Computed values

ZrSSe (Pm, no. 6), $\mathrm{Nb_{Zr}}$ (next to 4 S and 2 Se), on 1 of 8 sublattice sites by PBEsol (remark: doubtful: it includes the strain energy of another functional's geometry) => energy of substitution 1.99 eV
NbAu$_2$ (P6/mmm, no. 191), (10-10) face, 8.0 Å thin film by HSEsol+SOC => calculated E$_g$ 0.00 eV